DFT results

Calculations on Zr4RhGe in I422 with r²SCAN yield an a of 6.602 Å, a c of 5.456 Å, a calculated density of 7.548 g/cm^3, a mean nearest-neighbour (NN) spacing of 2.798 Å and a shortest interatomic distance d_min of 2.728 Å.
Calculations on Zr8CO3 in C2/m with r²SCAN yield an a of 10.48 Å, a b-axis lattice constant of 6.586 Å and a c of 7.737 Å.
Calculations on Al4InIrNd in P4/mmm with PBEsol yield an a of 4.371 Å, a c of 6.989 Å, a calculated density of 6.954 g/cm^3, a mean nearest-neighbour (NN) spacing of 2.706 Å and a mean Al–neighbor distance (3 nearest neighbors) of 2.588 Å.
With r²SCAN, we obtain for the N_O defect (site 4 of 4) in Hf2PbBaO6 in Pmm2 (4.17% N-doped) an a of 4.153 Å, a b-axis lattice constant of 8.350 Å, a c of 4.153 Å, a mean distance between the dopant and its 2 nearest neighbours of 2.165 Å and a ΔV_atom/V_atom of 0.648 %.
Calculations on Al2Sc6CO in Fm-3m with r²SCAN yield an a of 8.869 Å.
Calculations on Ni substituting for Pt in PtPd6Au in P4/mmm (1 in 4) with r²SCAN yield an a of 3.943 Å, a c of 7.819 Å, a mean distance between the dopant and its 12 nearest neighbours of 2.730 Å and a ΔV_atom/V_atom of -0.478 %.
Calculations on the Pd_Au defect (next to 4 Ag, 2 Au and 6 Zn) in Zn5Ag2Au5 in C2/m (substitution level 1/15) with r²SCAN yield an a of 11.88 Å, a b-axis lattice constant of 3.870 Å, a c of 9.310 Å, a mean distance between the dopant and its 12 nearest neighbours of 2.789 Å and a ΔV_atom/V_atom of -0.529 %.
Calculations on TbRuGa3 in Pm-3m with PBEsol yield an a of 6.328 Å.
Calculations on AlGa5Mg6 in Immm with r²SCAN yield an a of 4.247 Å, a b-axis lattice constant of 8.159 Å, a c of 12.79 Å, a calculated density of 3.908 g/cm^3, a mean nearest-neighbour (NN) spacing of 2.894 Å and a shortest interatomic distance d_min of 2.868 Å.
Calculations on the Sn_In defect (next to 2 Ca, 8 In and 2 Rh) in In4RhCa in Pmma (substitution level 1/16) with r²SCAN yield an a of 8.667 Å, a b-axis lattice constant of 4.299 Å, a c of 7.432 Å, a mean distance between the dopant and its 12 nearest neighbours of 3.157 Å and a ΔV_atom/V_atom of 0.216 %.
Calculations on Nb6CP2 in C2/m with r²SCAN yield an a of 10.44 Å, a b-axis lattice constant of 3.349 Å and a c of 7.825 Å.
Calculations on the Mn_V defect in FeWV2 in Fm-3m (substitution level 1/16) with r²SCAN (remark: doubtful: the cells may be in different spin or electronic states, so their differences needn't come from the stated change) yield an a of 5.996 Å, a mean distance between the dopant and its 8 nearest neighbours of 2.584 Å and a ΔV_atom/V_atom of 3.663 %.
Calculations on W substituting for Nb (site 1 of 5) in Nb14MoRh in P4/mmm (1 in 28) with r²SCAN yield an a of 6.521 Å, a c of 6.546 Å, a mean distance between the dopant and its 8 nearest neighbours of 2.805 Å and a ΔV_atom/V_atom of -0.406 %.
Calculations on Ga4VO8 in C2/m with r²SCAN yield an a of 12.23 Å, a b-axis lattice constant of 3.027 Å and a c of 9.443 Å.
Calculations on ordered Hf0.5Zr0.5O2 in I41/a with r²SCAN yield an a of 5.066 Å and a c of 10.40 Å.
With r²SCAN, we obtain for AlGa2Pt2 in P-3m1 an a of 4.234 Å, a c of 5.203 Å, a calculated density of 11.44 g/cm^3, a mean nearest-neighbour (NN) spacing of 2.526 Å and a shortest interatomic distance d_min of 2.512 Å.
With r²SCAN, we obtain for La4SrTe5 in I4/mmm an a of 4.607 Å, a c of 32.73 Å, a calculated density of 6.126 g/cm^3, a mean nearest-neighbour (NN) spacing of 3.240 Å and a shortest interatomic distance d_min of 3.222 Å.
With r²SCAN, we obtain for the Sn_Al defect (8-fold site) in Al4Co2Sc3 in P-6 (substitution level 1/12) (remark: doubtful) an a of 7.273 Å, a c of 3.260 Å and a ΔV_atom/V_atom of 1.037 %.
With r²SCAN, we obtain for the Ga_B defect (site 1 of 2) in Al3InB2As6 in P1 (substitution level 1/8) an a of 3.884 Å, a b-axis lattice constant of 6.731 Å, a c of 10.42 Å, a mean distance between the dopant and its 4 nearest neighbours of 2.543 Å and a ΔV_atom/V_atom of 1.575 %.
With r²SCAN, we obtain for Sn3Ni2 in P63/mmc an a of 4.166 Å and a c of 12.42 Å.
With r²SCAN, we obtain for Pd3PtTe8 in C2/m an a of 10.54 Å, a b-axis lattice constant of 8.129 Å and a c of 8.784 Å.
Calculations on the Sb_S defect (site 1 of 4) in Pb5Mg2S7 in C2/m (substitution level 1/21) with r²SCAN yield an a of 7.097 Å, a b-axis lattice constant of 4.053 Å, a c of 23.88 Å, a mean distance between the dopant and its 6 nearest neighbours of 3.024 Å and a ΔV_atom/V_atom of 1.790 %.
Calculations on the Zn_Al defect (next to 3 Cu and 3 Pt) in Al6CuNiPt2 in P3m1 (substitution level 1/24) with r²SCAN yield an a of 4.153 Å, a c of 10.09 Å, a mean distance between the dopant and its 6 nearest neighbours of 2.536 Å and a ΔV_atom/V_atom of -0.169 %.
With r²SCAN, we obtain for GeSi7 in P2/c an a of 7.733 Å, a b-axis lattice constant of 5.469 Å and a c of 8.646 Å.